Simulation summary

[r2SCAN meta-GGA] Pt₂RhIn (I-4m2): 5p orbital population per In atom (occupied states) = 2.1, centre of gravity of the occupied In 5p states with respect to the Fermi energy = -4.31 eV